DFT results

At the HSE06 on r²SCAN geometries level, an O atom (bonded to 2 In and 1 Ga; 3.35 Å from the defect) at an O vacancy (charge 0; the missing O was bonded to 3 In and 1 Ga; nearest metals In at 1.9 Å, In at 2.0 Å, In at 2.5 Å, Ga at 2.5 Å and Ga at 2.9 Å) in amorphous form of InGaZnO$_4$ (remark: such values missed their lab check; a learned potential made the glass) shows a ¹⁷O quadrupolar coupling constant C_Q of 4.97 MHz.